First-principles data

ωB97M-V//ωB97X-D3(BJ) run on gaseous TiCl3(NHtBu), name: (tert-butylamido)trichlorotitanium finished: change in anion energy upon geometry optimization from the neutral structure = -0.52 eV
optB88-vdW//rev-vdW-DF2 run on the reaction NH2* → NH* + H* on Ir(211) precovered with 9.1 NH per nm², 1.09 nm² cell (remark: not checked against measurements; the layer rearranges into a higher form than its reference, and a lower one may exist) finished: ΔE of reaction with adsorbates at infinite separation = 0.68 eV
DFT-r2SCAN run on 4H-SiC (P63mc), Ti on Si's site next to interstitial C, 4H polytype, charge 0, Cs symmetry, local vibrational mode: the 2nd highest of 3, an asymmetric Si-C-Ti stretch (remark: may lie within the host's longitudinal optical band) finished: harmonic vibrational frequency = 991 cm-1, harmonic wavenumber ν̃ with the defect's carbon-12 atom replaced by carbon-13 = 974 cm-1
r2SCAN+rVV10 run on AlN(10-10) surface with one NH2 bonded to each topmost Al atom and one H to each topmost N atom, reaction N-AlMe(OiPr)* + NH2 → N-AlMe(OCMe2)* + NH3 (hydrogen abstraction by a radical; following N-H* + AlMe2(OiPr) → N-AlMe(OiPr)* + CH4; the grafted Al is bonded to one N and one NH2 of the surface), 0.93 nm² cell (remark: not checked against measurements; no saddle was found) finished: activation barrier (from the start of the path) = 0.00 eV, overall barrier for reaction and desorption, taken as the largest uphill energy difference from any earlier to any later state = 0.28 eV
DFT-r2SCAN run on a random fcc Au0.917Ni0.083 alloy finished: a-axis lattice parameter = 4.081 Å, ⟨d(Au-Au)⟩ = 2.899 Å, ⟨r_Au-Ni⟩, mean bond length = 2.821 Å, ⟨d(Ni-Ni)⟩ = 2.882 Å
scalar-relativistic LDA run on an isolated pair of neutral Ba and Os atoms, lowest electronic state found, spin-unrestricted (remark: unlike r2SCAN's) finished: N↑ − N↓ at 0.8 Å separation = 2
DD-r2SCAN run on monoclinic HfO2 (No. 14), B interstitial, net spin 1 μB at charge 0 and 0 μB at charge -1 (remark: one charge is never the lowest (negative U); such values missed their lab check) finished: optical ionization energy (vertical) for electron detrapping from charge -1 = 2.87 eV
DD-r2SCAN run on Ga1 N1, Ga antisite on the N site, net spin 1 μB at charge -1 and 0 μB at charge -2 (remark: such values missed their lab check) finished: optical ionization energy (vertical) for electron detrapping from charge -2 = 0.81 eV, vertical transition energy for radiative hole capture, initial charge state -2 = 2.88 eV